With DFT-r2SCAN, we obtain for the Ni-Pd-Sn compound Ni9PdSn2 (P4/mmm) a mean density of states in a window of roughly ±0.4 eV centred on EF of 0.965 states/eV per atom, a DOS spin polarization near EF of -47.15 % and a largest on-site spin moment of 0.755 μ_B.

Calculations on the Ta-W-Mo compound TaW2Mo3 (I4/mmm) with DFT-r2SCAN yield a mean density of states in a window of roughly ±0.4 eV centred on EF of 0.431 states/eV per atom.

Calculations on Ti2AlCN2 (I4mm) (at 8 GPa) with DFT-PBEsol yield a mean density of states in a window of roughly ±0.4 eV centred on EF of 0.232 states/eV per atom.

Calculations on the Mg-Mn-Co-Pt compound MgMnCoPt (P-42m) (+2% biaxial strain parallel to (100)) with DFT-HSE06 yield a mean density of states in a window of roughly ±0.4 eV centred on EF of 0.383 states/eV per atom and a largest on-site spin moment of 4.276 μ_B.

With DFT-PBEsol, we obtain for BaIn2 (P6/mmm) (remark: doubtful) a mean density of states in a window of roughly ±0.4 eV centred on EF of 0.679 states/eV per atom.

With DFT-r2SCAN, we obtain for the Mg-Zr-Sc compound Mg6Zr3Sc5 (Amm2) (ordering with Amm2 symmetry, 25% of pairs unlike) a mean density of states in a window of roughly ±0.4 eV centred on EF of 0.804 states/eV per atom and a total energy with respect to the Amm2 configuration with 62% unlike-atom pairs of 3.947 meV/atom.

Calculations on Nb4CoPt3Ge4 (niobium cobalt platinum germanide) (Pm) with DFT-PBEsol yield a mean density of states in a window of roughly ±0.4 eV centred on EF of 0.625 states/eV per atom.

Calculations on Ti5W3CN3 (Imm2) (at 4 GPa) with DFT-PBEsol yield a mean density of states in a window of roughly ±0.4 eV centred on EF of 0.597 states/eV per atom.

Calculations on La2SbSe (Fd-3m) ((001) biaxial strain, ε∥ = +2.4%, ε⊥ = 0) with DFT-r2SCAN yield a mean density of states in a window of roughly ±0.4 eV centred on EF of 0.479 states/eV per atom, a ΔE vs. the undeformed cell of 17.44 meV/atom and a mean in-plane stress (negative in compression) of 3.440 GPa.

Calculations on WSnS4 (tungsten tin sulfide) (Pmmn) with r2SCAN-L yield a mean density of states in a window of roughly ±0.4 eV centred on EF of 0.329 states/eV per atom.

Calculations on the Ba-Ir-Al-In compound Ba2Ir2Al7In (P2/m) with DFT-HSE06 (remark: doubtful) yield a mean density of states in a window of roughly ±0.4 eV centred on EF of 0.258 states/eV per atom.

With DFT-PBEsol, we obtain for the Ir-Au-Cd-In compound IrAuCd2In2 (P4/mmm) a mean density of states in a window of roughly ±0.4 eV centred on EF of 0.457 states/eV per atom.

Calculations on AlGaIn6N6Sb2 (Cm) with SG4 yield a mean density of states in a window of roughly ±0.4 eV centred on EF of 0.203 states/eV per atom.

Calculations on the Mg-Sc-Rh-Pt compound MgScRhPt (P42/mmc) with SG4 yield a mean density of states in a window of roughly ±0.4 eV centred on EF of 0.291 states/eV per atom.

With DFT (LDA), we obtain for YNiAl3 (Pnma) (+1.5% uniaxial strain along [010]) a mean density of states in a window of roughly ±0.4 eV centred on EF of 0.453 states/eV per atom.

Calculations on Mo2TiVSe8 (Pmm2) with r2SCAN+D3(BJ) yield a mean density of states in a window of roughly ±0.4 eV centred on EF of 0.463 states/eV per atom, a DOS spin polarization near EF of -9.53 % and a largest on-site spin moment of 0.910 μ_B.

With rev-vdW-DF2, we obtain for Pt3ZrTeSe7 (P3m1) (P = 2 GPa) a mean density of states in a window of roughly ±0.4 eV centred on EF of 0.317 states/eV per atom.

Calculations on tetrataenite (NiFe) ([100] axis strained uniaxially by -1.5%) with DFT (LDA) (remark: not the ground state) yield a mean density of states in a window of roughly ±0.4 eV centred on EF of 1.157 states/eV per atom and a largest on-site spin moment of 2.505 μ_B. Experiment gives unstrained Fe0.5Ni0.5 (alloy, Fm-3m) an ordered moment of 2.54 μB (single crystal, for Fe, 300 K, disordered, neutron scattering).

Calculations on Sn4Cd2S3Te3 (P3m1) with DFT (LDA) yield a mean density of states in a window of roughly ±0.4 eV centred on EF of 0.166 states/eV per atom.

Calculations on the Ni-Au-Sn compound Ni9AuSn2 (P4/mmm) with DFT-r2SCAN yield a mean density of states in a window of roughly ±0.4 eV centred on EF of 0.930 states/eV per atom, a DOS spin polarization near EF of -45.09 % and a largest on-site spin moment of 0.639 μ_B.

With AM05, we obtain for TiV2NbO8 (titanium vanadium niobium oxide) (C222) a mean density of states in a window of roughly ±0.4 eV centred on EF of 0.511 states/eV per atom, a DOS spin polarization near EF of 90.82 % and a largest on-site spin moment of 1.364 μ_B.

With DFT-r2SCAN, we obtain for Fe4PdPtB4 (iron palladium platinum boride) (P4/m) (NSP calculation) a mean density of states in a window of roughly ±0.4 eV centred on EF of 1.099 states/eV per atom and a total energy with respect to the ferromagnetically initialised solution of 665.0 meV per Fe atom.

Calculations on C4H2N2S4 (P21/c) (at 4.5 GPa) with SG4 yield a mean density of states in a window of roughly ±0.4 eV centred on EF of 0.278 states/eV per atom.

With DFT (LDA), we obtain for VPt3Se6Te2 (P3m1) ([11-20] axis strained uniaxially by +1%) (remark: doubtful: the cells may differ in a second way, such as a distortion that only some of them made, so their differences needn't come from the stated change) a mean density of states in a window of roughly ±0.4 eV centred on EF of 0.462 states/eV per atom.

Calculations on the Fe-Pt-Pd-Ni compound Fe3Pt2PdNi6 (Pmm2) with DFT-r2SCAN yield a mean density of states in a window of roughly ±0.4 eV centred on EF of 0.661 states/eV per atom, a DOS spin polarization near EF of -57.42 % and a largest on-site spin moment of 3.333 μ_B.

Calculations on the Ta-Ru-Zn compound Ta8Ru3Zn (P4/mmm) with DFT-PBEsol yield a mean density of states in a window of roughly ±0.4 eV centred on EF of 0.742 states/eV per atom, an isotropic shear modulus μ (Hill approximation) of 59.62 GPa, an aggregate Young's modulus Y (VRH) of 164.9 GPa, an elastic tensor component C11 of 286.8 GPa, an elastic tensor component C12 of 262.4 GPa and an elastic tensor component C13 of 175.9 GPa.

With DFT-PBEsol, we obtain for PdPt2Ni8 (C2/m) a mean density of states in a window of roughly ±0.4 eV centred on EF of 1.480 states/eV per atom, a DOS spin polarization near EF of -56.27 % and a largest on-site spin moment of 0.734 μ_B.

Calculations on Sr3NiAs2O9 (P-3m1) (at the lattice parameters of Sr3NiSb2O9) with r2SCAN-L yield a mean density of states in a window of roughly ±0.4 eV centred on EF of 0.377 states/eV per atom, a DOS spin polarization near EF of -18.04 % and a largest on-site spin moment of 1.661 μ_B.

With DFT-r2SCAN, we obtain for Ba3W2N6 (barium tungsten nitride) (I4/mmm) a mean density of states in a window of roughly ±0.4 eV centred on EF of 0.127 states/eV per atom.

Calculations on the Mg-Pt-Ru compound Mg2Pt9Ru (P4/mmm) with DFT-r2SCAN yield a mean density of states in a window of roughly ±0.4 eV centred on EF of 0.919 states/eV per atom, an isotropic shear modulus μ (Hill approximation) of 93.61 GPa, an aggregate Young's modulus Y (VRH) of 247.1 GPa, an elastic tensor component C11 of 327.4 GPa, an elastic tensor component C12 of 182.1 GPa and an elastic tensor component C13 of 180.4 GPa.

With DFT-PBEsol, we obtain for the Nb-Mo-Fe-Ni compound Nb8Mo6FeNi (Fmmm) (P = 9 GPa) a mean density of states in a window of roughly ±0.4 eV centred on EF of 0.755 states/eV per atom.

Calculations on the Ag-Rh-Ir-Al compound Ag3Rh3Ir6Al4 (Cm) (P = 8 GPa) with vdW-DF2 yield a mean density of states in a window of roughly ±0.4 eV centred on EF of 0.829 states/eV per atom.